DFT results

CsRbLi2SiO4 (P-1) by PBE0 (remark: doubtful: it includes the strain energy of another functional's geometry) => energy of mixing from Rb2Li2SiO4 and Cs2Li2SiO4 in the P-1 structure -2.321 meV/atom